When the first saddle point on the reaction path for In–Sb bond rupture by HCl in water-solvated In(OH)2(H2O)-SbH2 (cluster model for InSb) (3 further explicit waters, etchant at 1 mol/L, its parts already together, a path on which the metal first binds the new group; at this point: In-Cl forms) is calculated with B3LYP-D4/C-PCM, the In-Sb distance (bond to the leaving group) is 2.777 Å, the magnitude of the imaginary frequency is 47 cm-1, the In-Cl distance (forming bond) is 3.020 Å and the angle between the forming bond and the bond to the leaving group is 86 degrees.